transition-state theory on optB88-vdW//r²SCAN+rVV10 predicts that the reaction Mo(C6H6)2 → Mo(C6H6)* + C6H6* on bare cubic TaN(100), distorted (1.54 nm² cell, gas at 10 Pa) (remark: r2SCAN+rVV10 missed its lab check on sticking probabilities; a lower, reacted state exists; from a constrained structure, not a true saddle; the ideal slab's distortion is peculiar to this cell; with estimated vibrations) has a log10 of the reverse rate constant in s⁻¹ (250 °C) of -13.1.